Computed values

compound, symmetry, system, theory, result
ordered SrZr0.5Ti0.5O3 (100) surface, "I4/m, tetragonal", t_film = 11.4 Å, HSE06 hybrid DFT, electron affinity 2.52 eV
Cs2 F1 N1 (100) surface, "Imm2, orthorhombic", t_film = 3.7 Å, r2SCAN meta-GGA, E_vac − EF 4.08 eV
ordered Mg0.4Zn0.6Te, "Cm, monoclinic", "zinc-site indium (InZn) (site 3 of 3), 1 out of 9", MACE-MPA-0 (machine-learned potential), ΔE_sub 0.63 eV
hcp Re, P63/mmc, "Zn substituting for Re, 1 in 36", PET-OMAD-S (machine-learned potential), ΔE_sub 0.75 eV